Calculated properties

MnFeNi [P3m1], (11-20) surface plane, 6.1 Å thick layer / PBEsol (remark: doubtful) / workfunction 4.5 eV
ordered CdSe0.6Te0.4 [Imm2], (1 0 0) surface plane, 4.5 Å thick layer / PBE / specific surface energy 0.2 J/m2